{"compound": "trigonal CaY2H4O2", "space_group": "P-3m1, #164", "method": "DFT (r2SCAN)", "atomic volume [A^3/atom]": 12.5}